First-principles data

Compound & Space group & System & Method & Remark & Result \\
\hline
Al4Au3MgCa2 & C222, #21 & Al-site Ga (site 1 of 3), 1 in 12 & HSE06 & - & D(E) averaged from about 0.4 eV below to about 0.4 eV above EF 0.418 states/eV per atom \\
Pd9ZrHf2 & P4/mmm, #123 & - & r2SCAN+SOC & doubtful: the average over energy may be far from the value at the Fermi level itself, and can even change the other way & D(E) averaged from about 0.4 eV below to about 0.4 eV above EF 0.528 states/eV per atom \\
Pt2TaS2Se4 & P3m1, #156 & neutral Se vacancy defect (site 1 of 4), 36-atom cell & rVV10 & - & D(E) averaged from about 0.4 eV below to about 0.4 eV above EF 0.387 states/eV per atom \\
CoSi4 & P3_121, #152 & neutral Si vacancy defect (site 2 of 3), 30-atom cell & HISS & doubtful: the average over energy may be far from the value at the Fermi level itself, and can even change the other way & D(E) averaged from about 0.4 eV below to about 0.4 eV above EF 0.171 states/eV per atom \\
Mo5WTa & I4mm, #107 & neutral W vacancy defect, 35-atom cell & r2SCAN+SOC & - & D(E) averaged from about 0.4 eV below to about 0.4 eV above EF 0.562 states/eV per atom \\
SnIn2Co2Sb & Cm, #8 & - & PBEsol & - & D(E) averaged from about 0.4 eV below to about 0.4 eV above EF 0.717 states/eV per atom \\
Bi3Sn3Cu5Au & P3m1, #156 & neutral Au-on-Sn antisite (site 2 of 3), 36-atom cell & HSE06 & - & D(E) averaged from about 0.4 eV below to about 0.4 eV above EF 0.323 states/eV per atom \\
AlFe2Zr & Immm, #71 & - & HSE06 & doubtful: the cells may be in different spin or electronic states, so their differences needn't come from the stated change & D(E) averaged from about 0.4 eV below to about 0.4 eV above EF 0.449 states/eV per atom; spin polarization P close to the Fermi level -52.77 %; maximum site-projected spin moment 3.239 μB \\
CaLa3Se4 & Cmmm & I substituting for Se (next to 2 Ca and 4 La), 1 in 16 & HISS & - & D(E) averaged from about 0.4 eV below to about 0.4 eV above EF 0.409 states/eV per atom \\
Ta3Ir & Pm-3n & - & BEEF-vdW & - & D(E) averaged from about 0.4 eV below to about 0.4 eV above EF 0.587 states/eV per atom \\
D019 InNi3 & - & - & OFR2 & - & D(E) averaged from about 0.4 eV below to about 0.4 eV above EF 1.054 states/eV per atom; spin polarization P close to the Fermi level -25.03 %; maximum site-projected spin moment 0.210 μB \\
Ti2MnIr2CuGa2 & P-4m2 & Sn substituting for Ga, 1 in 8 & r2SCAN & - & D(E) averaged from about 0.4 eV below to about 0.4 eV above EF 0.329 states/eV per atom \\
In2Ni9Sc & C2/m, #12 & - & BEEF-vdW & - & D(E) averaged from about 0.4 eV below to about 0.4 eV above EF 1.103 states/eV per atom; spin polarization P close to the Fermi level -21.49 %; maximum site-projected spin moment 0.286 μB \\
LaMg2Si2 & I4/mmm, #139 & Si-site As, 4.17% As & HSE03 & - & D(E) averaged from about 0.4 eV below to about 0.4 eV above EF 0.360 states/eV per atom \\
Mo5WTa2 & Fmmm, #69 & - & PBEsol & - & D(E) averaged from about 0.4 eV below to about 0.4 eV above EF 0.492 states/eV per atom \\
titanium & C2/m, #12 & substitutional Sc atom (site 1 of 2), 1 in 36 & LDA (VWN) & - & D(E) averaged from about 0.4 eV below to about 0.4 eV above EF 1.529 states/eV per atom \\
MoWTa2N4 & P2/m, #10 & neutral Ta vacancy defect (site 2 of 2), 32-atom cell & r2SCAN+rVV10 & - & D(E) averaged from about 0.4 eV below to about 0.4 eV above EF 0.341 states/eV per atom \\
Ti12Zr6O & R-3m, #166 & neutral H interstitial defect, 38-atom cell & optB88-vdW & - & D(E) averaged from about 0.4 eV below to about 0.4 eV above EF 1.236 states/eV per atom \\
SrMgPt2Sn & I-4m2 & neutral Mg-on-Pt antisite, 25-atom cell & optPBE-vdW & - & D(E) averaged from about 0.4 eV below to about 0.4 eV above EF 0.483 states/eV per atom \\
Ga4Au3IrLa2 & C222, #21 & Au-site Ag (5-fold site), 1 in 9 & PBEsol & - & D(E) averaged from about 0.4 eV below to about 0.4 eV above EF 0.579 states/eV per atom \\
MoW4Ta & P2_1/m, #11 & - & r2SCAN & - & D(E) averaged from about 0.4 eV below to about 0.4 eV above EF 0.395 states/eV per atom \\
Pd4HfMg3 & P4/mmm, #123 & neutral Mg-on-Pd antisite (next to 8 Mg and 6 Pd), 32-atom cell & r2SCAN & - & D(E) averaged from about 0.4 eV below to about 0.4 eV above EF 0.435 states/eV per atom \\
CuMoZr2 & Fm-3m, #225 & Mo-site vanadium, 1 in 8 & r2SCAN & - & D(E) averaged from about 0.4 eV below to about 0.4 eV above EF 0.706 states/eV per atom; spin polarization P close to the Fermi level -2.19 %; maximum site-projected spin moment 2.419 μB \\
Sc2ZrNi4Si4 & Immm & Pb substituting for Si (6-fold site), 1 in 16 & HSE12s & - & D(E) averaged from about 0.4 eV below to about 0.4 eV above EF 0.396 states/eV per atom \\